DFT results

indium gallium zinc oxide (InGaZnO4) in P2/m, Sn_{In}-Zn_{Ga} associate, Ga and Zn ordered in rows, charge 0, on the In site with 6 O at 2.17 to 2.23 Å, atom: Sn with 6 O at 2.08 to 2.13 Å, part of the defect | HSE06 ΔSCF on r2SCAN geometries (remark: such values missed their lab check, which had only other elements) | core-level Sn 3d binding-energy shift (relative to Sn on Ga's site at charge +1): -0.62 eV
amorphous SiO2 with 4.1 OH/nm², reaction [C2H3O2]* + HfCpCl3 → Cl* + [C2H3O2]Hf(C5H5)Cl2 (HfCpCl3 = trichloro(cyclopentadienyl)hafnium) at a full inhibitor layer of acetic acid (bound by AcOH + OH* → C2H3O2* + H2O; 3.4 per nm²), less one molecule per cell,, 1.45 nm² supercell, gas pressure 10 Pa | transition-state theory on optB88-vdW//r2SCAN+rVV10 (remark: not checked against measurements; an unconfirmed saddle; one patch of a glass that a learned potential made; the slab has a lower form; with estimated vibrations) | log10 of the net rate per site in s⁻¹, ignoring competing reactions (150 °C): -1.2 | log10 of the net rate per site in s⁻¹, ignoring competing reactions (250 °C): -1.2 | log10 of the net rate per site in s⁻¹, ignoring competing reactions (350 °C): -1.1